DFT results

1. InSb-I, Cr_i defect, μi = μi(pure element) for every species: rev-vdW-DF2 with HSE06 band edges (remark: an unsure finite-size correction; a lower state may be missing; not checked against measurements) defect formation energy at mid-gap 1.68 eV, most stable charge state with the Fermi level at midgap 1 e
2. diamond cubic Si [Fd-3m], Ga on Si's site next to a vacancy of Si, charge 0, spin 1/2, about Cs symmetry, nucleus: Si with 4 Si at 2.36 Å, 3.83 Å from the atom with the most spin: PBEsol on HSE06 geometries (remark: the isotropic part lacks core polarization) isotropic hyperfine constant a(²⁹Si) -21.3 MHz, b(²⁹Si) (A∥ = a + 2b) -3.72 MHz